Computed values

BEEF-vdW predicts that Cd2HfSnO6 (space group R3) has a ΔHf of -2.0 eV per atom.